Formula; Symmetry; Case; Method; Mean a-axis lattice parameter in terms of the host cell [Å]
TiN; Fm-3m; ordered alloy with O on 1 of 8 N sites, neutral Ti8N7O cell of symmetry Fm-3m; r²SCAN; 4.240